At the optB86b-vdW level, a bilayer of α-In2Se3-type Al2Se3 (fourfold side down) sliding from AbBcA BaAcB to AbBcA CbBaC stacking (sites labeled bottom to top, uppercase for anions and lowercase for cations) (remark: not checked against measurements) shows an in-plane lattice constant held at the single-layer value of 3.761 angstrom.

According to rev-vdW-DF2//r2SCAN+rVV10, the etch step (*P)2(*PH)GaF → the surface without it + GaF(g) (GaF leaving; once the site has reacted with 1 HF) on bare GaP(110) (1.25 nm² cell) (remark: not checked against measurements; a spin crossing wasn't calculated; a structure isn't fully relaxed; it's only for a move to another site; its electronic state is in doubt; the saddle may be that of another motion) has a barrier height of 2.70 eV and an E$_{TS}$ − E$_{products}$(ads) of 1.19 eV.

According to HSE06 on r2SCAN+rVV10 geometries, Ca-Ti co-doped h-BN-like GaN (16.7% Ca, 16.7% Ti of cation sites), constrained to be planar (film constrained in plane to the (0001) net of the wurtzite phase, equibiaxial strain 0%, alloy modeled by one Ga$_{32}$Ca$_8$Ti$_8$N$_{48}$ SQS) (remark: this method missed its lab check) has a theoretical E$_{gap}$ (counting any defect levels) of 2.29 eV.

At the rev-vdW-DF2 level, cyclic CH(O)CHCHCHCH adsorbed on the Ir(100) surface (remark: this method missed its lab check) shows a ΔE$_f$ (vs. H$_2$O(g), CH$_4$(g), H$_2$(g)) of 3.95 eV.

According to r2SCAN, S trapped at a vacancy of Si in TiSi2 in Cmcm (the lowest of the inequivalent Si sites, S next to 8 Si and 4 Ti) (remark: not checked against measurements; includes the vacancy's move to another kind of site) has a ZPE-uncorrected E$_{bind}$(S_i–vacancy) with attraction taken as positive of 4.71 eV and an E$_b$ of interstitial S to the vacancy (with ZPE, E$_b$ > 0 for attraction) of 4.74 eV.

At the ωB97M-V/SMD//B3LYP-D4 level, the aqueous cleavage of the Si-O bond of SiF-O at a bridgehead of the cage Si(OSiH2O)3SiH (a cluster model of SiO2) by H3PO4 (3 additional explicit H₂O, etchant at 1 mol L⁻¹, associative reaction path) (remark: this method missed its lab check) shows a ΔG‡(25 °C, largest rise from reactants or any earlier minimum) of 61.3 kJ mol⁻¹, a log10 of the Eyring rate constant per bond (s⁻¹) at 25 °C and 1 M etchant of 2.1 and a base-10 logarithm of the second-order rate constant per bond in L/(mol·s) from the Eyring equation at 25 °C and infinite dilution of 2.1.

According to BEEF-vdW + harmonic transition-state theory on rescaled rev-vdW-DF2 geometries and vibrations, Cl ingress at the Al-terminated (110) face of Al$_3$Ti (chlorine at 1.4 atoms/nm², surface-to-subsurface, from the lowest-energy surface site to the lowest-energy site 2.15–5 Å deep) (remark: not checked against measurements; the saddle leads to a state with a displaced host atom) has a log₁₀(k/s⁻¹) at 200 °C of -51.4, a log₁₀(k/s⁻¹) at 300 °C of -40.4 and a log₁₀(k/s⁻¹) at 400 °C of -32.6.

According to DD-PBE0 on HSE06 geometries, an indium–silicon defect pair ($\mathrm{In_{Hf}}$–$\mathrm{Si_{Hf}}$) in monoclinic hafnium(IV) oxide in P2$_1$/c, #14 (charge 0, spin 1/2, about C1 symmetry, nucleus: Hf with 7 O at 2.02 to 2.33 Å, 3.54 Å from the atom with the most spin) (remark: a lower, rearranged state exists) has a net unpaired spin inside the atomic Voronoi polyhedron of -0.001 electrons.

At the RPBE on r2SCAN geometries level, lanthanum diffusion by exchange with a vacancy in cubic nickel monoaluminide in Pm$\bar{3}$m, #221 (Al-site substitutional–vacancy pair, vacancy also on the Al site) (remark: the same calculation in r2SCAN missed its lab check) shows an activation energy for diffusion with a frozen-in vacancy concentration of 1.01 eV.

According to r2SCAN+rVV10, polar orthorhombic (Pca21) Hf$_{0.5}$Zr$_{0.5}$O$_2$ with Sr on 3.12% of the cation sites and compensating vacancies on 1.56% of the O sites (film orientation (111), biaxial strain +2%, one Zr$_{16}$Hf$_{15}$SrO$_{63}$ SQS, switching path: uniform, via tetragonal) (remark: the tetragonal structure is no minimum here, so the path may pass by others) has a mean anion displacement relative to the cations of 0.468 angstrom and a mean effective charge of an anion over its switching displacement of -1.96 e.

At the RPBE ΔSCF on r2SCAN+rVV10 geometries level, a Zn atom (bonded to 2 C, and to Ru of the surface) of intact adsorbed ZnMe2 on (2×2)-O_hcp/Ru(0001) at θ_O = 0.25 (surface coverage 0.99 nm⁻²) (remark: its lab check passed, but had no case like this; its calibration, in a metal, may not carry over; at best metastable, as a reacted form is lower) shows a binding energy of the Zn 2p3/2 photoemission line (zero at the Fermi level, calibrated using one measured line) of 1021.29 eV.

At the r2SCAN ΔSCF on r2SCAN+rVV10 geometries level, a C atom (in C6H6N; bonded to H and 2 C; one of 5 alike) of the adsorbed product of the step OH* + aniline → NHPh* + H2O on hydroxylated MgO(111), with 13.1 bridging OH per nm² (coverage 1.09 per nm²) (remark: not checked against measurements; the product may have lower forms) shows a core-level C 1s binding-energy shift (relative to C bonded to H and 2 C in gaseous aniline, C-C 1.39 to 1.40 Å) of -2.81 eV, an initial-state part of the C 1s shift (relative to C bonded to H and 2 C in gaseous aniline, C-C 1.39 to 1.40 Å) of -1.67 eV and a final-state (screening) part of the C 1s shift (relative to C bonded to H and 2 C in gaseous aniline, C-C 1.39 to 1.40 Å) of -1.14 eV.

According to r2SCAN+rVV10, the reaction H2(g) + Cl* → H* + HCl(g) (exchange with a surface group; the molecule's H atom bonds to the surface group's Cl atom, and the rest of the molecule stays on the surface) at a surface Al atom on AlSb (110) surface, otherwise clean (with an H-terminated Sb neighbour, 1.61 nm² supercell) has a ΔZPE of the activation barrier, relative to the path's initial state of 0.02 eV, a zero-point correction to E$_{TS}$, with the separated reactants as the zero of energy of 0.08 eV and a ZPE contribution to the overall reaction energy, with reactants and products both at infinite separation of 0.05 eV.

At the r2SCAN level, an O atom (bonded to 4 In; 2.88 Å from the defect) at an O vacancy (charge 0; the missing O was bonded to 4 In; nearest metals In at 1.7 Å, In at 2.2 Å, In at 2.3 Å, In at 2.6 Å and In at 3.8 Å) in amorphous In2O3 (remark: not checked against measurements; a learned potential made the glass; it may ionize in a larger cell; includes a lasting rearrangement of the glass; with the core hole its sign may differ) shows an O 1s BE shift (initial state only) vs. mean O BE of the defect-free film of 0.63 eV and an initial-state oxygen 1s core-electron binding energy minus that of the same atom without the defect of 0.19 eV.

According to r2SCAN, vanadium diffusion by exchange with a vacancy in orthorhombic zirconium disilicide in Cmcm, #63 (substitutional on the Zr site, bound to V_Zr, lattice parameters c < a < b) (remark: not checked against measurements) has a vacancy–solute binding energy, positive for attraction of 0.32 eV.

According to r2SCAN+rVV10, Ti-doped polar orthorhombic Hf$_{0.75}$Zr$_{0.25}$O$_2$ (Pca2₁) with Ti on 6.25% of cation sites (no applied stress, Hf$_{23}$Zr$_7$Ti$_2$O$_{64}$ quasirandom supercell (one configuration), homogeneous reversal via polar-spacer layer interchange) has a mean anion displacement relative to the cations of 0.567 angstrom and a mean effective charge of an anion over its switching displacement of -1.96 e.

According to ωB97M-V//ωB97X-D3(BJ), the gas-phase ligand exchange SnCl2 + GeH4 → SnHCl + GeH3Cl has a transmission coefficient κ (Eckart tunneling, highest TS, 100 °C) of 1.1, a transmission coefficient κ (Eckart tunneling, highest TS, 200 °C) of 1, a transmission coefficient κ (Eckart tunneling, highest TS, 300 °C) of 1 and a transmission coefficient κ (Eckart tunneling, highest TS, 400 °C) of 1.

At the TASK level, V_O plus 2 N replacing 2 neighboring O, near the a-La$_2$O$_3$/a-SiO$_2$ heterointerface (0.5 angstroms inside the La$_2$O$_3$ (amorphous) from interface 1) (remark: one site in one model; one charge is only metastable; involves a charge at which the stack's own anions bond to each other; the same calculation in HSE06 missed its lab check) shows a (+3/+2) charge transition level above the a-La$_2$O$_3$ VBM of -0.39 eV.

At the PW6B95-D3(BJ)//ωB97X-D3(BJ) level, the reactant complex of the gas-phase insertion HfI4 + SiF2 → Hf(SiF2I)I3 (singlet) (remark: not checked against measurements) shows a H(298 K) − ΣH(free reactants, 298 K) of -37.1 kJ mol⁻¹.

According to RPBE ΔSCF on r2SCAN+rVV10 geometries, an Al atom (in AlCl2; bonded to 2 Cl, and to Co of the surface) of reacted AlMeCl2 (split into AlCl2 (on Co) and CH3 (on Si)) on pristine CoSi$_2$(111) terminated by a complete Si–Co–Si triple layer (surface coverage 0.91 nm⁻²) (remark: its lab check passed, but had no case like this; its calibration, in a metal, may not carry over; other products may be lower) has a binding energy of the Al 2p3/2 photoemission line (zero at the Fermi level, calibrated using one measured line) of 73.52 eV.

At the r2SCAN ΔSCF level, Ge on Zr's site next to Nb on Zr's site in monoclinic ZrO2 in P21/c (charge -1, atom: Ge with 3 O at 1.94 to 2.03 Å, part of the defect) (remark: such values missed their lab check) shows a ΔE$_B$(Ge 2p) relative to Ge_Zr (q = 0) of -2.02 eV, an initial-state Ge 2p binding-energy shift with respect to the Ge_Zr defect with charge 0 of -2.00 eV and a final-state screening term in ΔE$_B$(Ge 2p) relative to Ge_Zr(q = 0) of -0.02 eV.

According to r2SCAN+rVV10, ZrO$_2$:(Ge,Ti) in the polar Pca2₁ phase, on 6.25% and 6.25% of cation sites respectively (no applied stress, Zr$_{28}$Ge$_2$Ti$_2$O$_{64}$ quasirandom supercell (one configuration), homogeneous reversal via polar-spacer layer interchange) (remark: the polar phase is strongly distorted) has a mean anion displacement relative to the cations of 0.357 angstrom and a mean effective charge of an anion over its switching displacement of -1.95 e.

According to r2SCAN + T-matrix and Boltzmann transport, a nickel-for-indium substitution in indium monophosphide (q = -1, 2 unpaired spins, without phonon-carrier scattering) (remark: this method missed its lab check on dopants that give free carriers; the defect's scattering is probably a little low; leaves out scattering by the defect's spin or reorientation) has a n$_{defect}$ for a 10% reduction in κ$_L$ at 300 K of 1.1e+18 per cm³ and a n$_{defect}$ for a 50% reduction in κ$_L$ at 300 K of 2.1e+19 per cm³.

According to RPBE//rev-vdW-DF2, the reaction Zr(N(CH3)2)4(g) → Zr(s) + 4 CH3NCH2(g) + 2 H2(g) (remark: this method missed its lab check, putting depositions too far uphill) has a ΔE$_{elec}$ of reaction of 5.65 eV, a reaction free energy at 200 °C with each gas at 1 bar of 1.64 eV, a reaction free energy at 300 °C with each gas at 1 bar of 0.95 eV and a reaction free energy at 400 °C with each gas at 1 bar of 0.25 eV.

At the HSE06 level, diffusion of the $\mathrm{Zn_{Ga}}$-$\mathrm{V_{Ga}}$ complex in gallium monoarsenide (path: the lowest for long-range travel, charge -4) (remark: the pair may not be bound; a rival form or path lies close; the same calculation in r2SCAN missed its lab check) shows a lowest principal component of the activation elastic dipole tensor, transition state minus the orientation average of the ground state (positive if the crystal expands) of -4.4 eV, a middle principal value of the elastic dipole difference between the transition state and the orientational average of the ground state, positive for expansion of -0.2 eV and a largest eigenvalue of ΔP$_{ij}$ = P$_{ij}$(saddle) − ⟨P$_{ij}$(ground state)⟩ averaged over orientations (positive for lattice expansion) of 4.6 eV.

According to ωB97M-V//ωB97X-D3(BJ), the protonolysis reaction ScCl2F(g) + HF(g) → ScClF2(g) + HCl(g) (remark: this method missed its lab check on transition metals' reaction enthalpies) has a Δ$_r$H(298 K) of -20.2 kJ mol⁻¹, a Gibbs free energy of the products relative to the reactants at 100 °C and 1 bar of -21.4 kJ mol⁻¹, a Gibbs free energy of the products relative to the reactants at 200 °C and 1 bar of -21.9 kJ mol⁻¹, a Gibbs free energy of the products relative to the reactants at 300 °C and 1 bar of -22.3 kJ mol⁻¹ and a Gibbs free energy of the products relative to the reactants at 400 °C and 1 bar of -22.7 kJ mol⁻¹.

At the r2SCAN level, an O atom (bonded to 2 In and 1 Ga at 1.91 to 2.16 Å) in amorphous In-Ga-Zn oxide (In:Ga:Zn = 1:4:1) (defect-free, quenched sample 4) (remark: such values missed their lab check; a learned potential made the glass) shows a ¹⁷O quadrupole coupling C_Q (eQV_zz/h) of 3.69 MHz and an asymmetry η$_Q$ of the quadrupole coupling tensor of 0.19.

At the RPBE level, SiC in F-43m (in biaxial tension in (100), equal strains in the plane, free along its normal) shows a mean in-plane Cauchy stress at a biaxial strain of 12% of 34.6 GPa, a mean in-plane Cauchy stress at a biaxial strain of 14% of 38.2 GPa, a mean in-plane Cauchy stress at a biaxial strain of 16% of 41.2 GPa, a mean in-plane Cauchy stress at a biaxial strain of 18% of 43.6 GPa, a mean in-plane Cauchy stress at a biaxial strain of 20% of 45.4 GPa and a mean in-plane Cauchy stress at a biaxial strain of 22% of 46.8 GPa.

According to r2SCAN+rVV10, Ruddlesden-Popper Sr5Ti4O13 with 4 Pb for Sr in 2 formula units (lowest arrangement found, stress-free, space group P-1) (remark: not checked against measurements) has an effective co-ordination number of strontium of 11.7, a largest Sr displacement magnitude u$_{max}$ from ideal positions of 0.17 angstrom, an average bond length at the Ti sites of 1.941 angstrom, a shortest Ti bond length of 1.802 angstrom, an effective co-ordination number of titanium of 5.6 and a largest Ti displacement magnitude u$_{max}$ from ideal positions of 0.23 angstrom.

According to optB88-vdW//rev-vdW-DF2, atomic H adsorbed on Al/Rh-terminated RhAl(110) precovered with 3.0 N(CH3)2 per nm² (1.01 nm² cell) (remark: the same calculation in rev-vdW-DF2 missed its lab check on clean surfaces) has a reaction energy of formation from gaseous H$_2$ of -0.45 eV and a change in adsorption energy relative to the clean surface (positive = weaker binding) of -0.02 eV.

At the HSE06 on r2SCAN geometries level, an O atom (bonded to 4 Zn at 1.97 to 2.16 Å) in amorphous ternary oxide containing indium and zinc in a mole ratio of 1 to 5 (quenched sample no. 4, free of defects) (remark: such values missed their lab check; a learned potential made the glass) shows a ¹⁷O quadrupole coupling C_Q (eQV_zz/h) of -1.85 MHz.

At the HSE06 + one-dimensional multiphonon theory level, an iridium-for-aluminum substitution in aluminium nitride (total spin moment of 2 μB in the 0 charge state and 3 μB in the -1 charge state) (remark: depends on where the coupling is taken; such values missed their lab check badly, and real capture can be far faster) shows a σ$_n$(T = 300 K) for direct multiphonon capture of an electron at a defect of charge 0 of 1.8e-18 cm², a σ$_n$(T = 150 K) for direct multiphonon capture of an electron at a defect of charge 0 of 2.5e-19 cm², a σ$_n$(T = 450 K) for direct multiphonon capture of an electron at a defect of charge 0 of 9.4e-18 cm², a nonradiative electron capture coefficient at 300 K, direct multiphonon emission, for a center initially in charge state 0 of 3.9e-11 cm³/s and an activation energy of the electron capture cross-section near 300 K, charge state 0 of 0.10 eV.